DFT results

Formula & Case & Method & Remark & Initial-state O 1s binding energy relative to the average for oxygen in the defect-free film [eV] & Initial-state contribution to the O 1s binding energy shift, referenced to the same atom with no defect present [eV] \\
\hline
amorphous InGaZnO4 & O atom (bonded to 3 In and 1 Ga; 3.82 Å from the defect) at interstitial H (charge +1; as a hydroxyl; nearest metals Zn at 2.2 Å, Ga at 2.3 Å, In at 2.4 Å, In at 2.6 Å and Zn at 2.7 Å) & r²SCAN & not checked against measurements; a learned potential made the glass; without the cell's charged background, about 0.2 eV higher per unit of positive charge; with the core hole its sign may differ & 0.10 & 0.11 \\